Computed values

When tetragonal BaNiRuP2 [I-4m2, No. 119] is calculated with r2SCAN, the average spin moment per Ni atom including induced moments is 0.29 μ_B and the average spin moment per Ru atom including induced moments is 0.23 μ_B.